Simulation summary

At the r2SCAN + Boltzmann transport with a constant mean free path level, Heusler Cu2TiIn (crystal structure from r2SCAN) (remark: this method missed its lab check) shows a Hall carrier density at 295 K from the absolute value of the average Hall coefficient of 2.78 ×10²² cm⁻³ and a μ_Hall/ℓ (T = 295 K, MFP ℓ in nm) of 1.82 cm2/V·s.